Within r2SCAN, Na2CeUS4 (P2/m) is found to have a mean Bader basin volume V_Bader of Na of 9.6 Å^3, a mean Bader basin volume V_Bader of Ce of 20.4 Å^3, a mean Bader basin volume V_Bader of U of 21.4 Å^3 and a mean Bader basin volume V_Bader of S of 33.7 Å^3.

C₁₅H₁₂N₂O₄ (P1̄, No. 2) was studied in r2SCAN+rVV10, where its hole effective mass m_h* at 19° to the [110] axis equals 14 m0 and its hole effective mass m_h* at 18° to the [11̄1] axis equals 34 m0.

Cs2KInI4 (P2/m) was studied in r2SCAN+rVV10, where its conduction-band density-of-states effective mass equals 0.74 m0, its effective conduction band density of states (300 K) equals 1.6e+19 cm⁻³, its ΔE to next CB equals 0.66 eV, its m_h equals 2.3 m0, its hole DOS effective mass equals 2.9 m0 and its effective density of states in the valence band at 300 K equals 1.2e+20 cm⁻³.

Within r2SCAN, YNi₂B₂ (C2/c, No. 15) is found to have an electronic density of states at the Fermi level N(E_F) of 0.44 per eV per atom.